First-principles data

Compound  Space group  Case  Theory  Remark  Heat of formation [eV atom⁻¹]
orthorhombic MnRe$_3$Al$_2$  Amm2  -  SOGGA  -  -0.23
tetragonal Mg$_4$IrCu  P4/mmm  -  HSE06  doubtful: it includes the strain energy of another functional's geometry  -0.23
CdSnO3  P21/m  -  r²SCAN  -  -1.54
tetragonal ordered Si$_4$Sn$_{2.5}$Ge$_{0.5}$C  I$\bar{4}$2m  -  r²SCAN  -  0.50
tetragonal Al$_2$CO  I$\bar{4}$2d  -  HSE06  -  -1.35
VFe2SnPb2  Amm2  -  r²SCAN  -  0.20
hexagonal Ru$_5$Ni$_3$  P$\bar{6}$m2  -  r²SCAN  -  0.14
tetragonal Pd$_5$SnTe$_2$  I4/mmm  atomically thin sheet, 1 layer  rVV10  -  -0.30
cubic CaInF$_6$  Fm$\bar{3}$m  -  r2SCAN-L  doubtful: it includes the strain energy of another functional's geometry  -2.71
orthorhombic ordered ScCu$_2$Al$_{0.5}$Ga$_{2.5}$  Cmmm  -  r2SCAN+SOC  -  -0.33
hexagonal Fe$_3$Co$_7$  P$\bar{6}$m2  -  r2SCAN-L  doubtful: it includes the strain energy of another functional's geometry  0.07
PdNb2S2Se4  C2/m  sheet, 1 layer  PET-OMat-S (machine-learned potential)  doubtful: it includes the strain energy of another functional's geometry  -0.74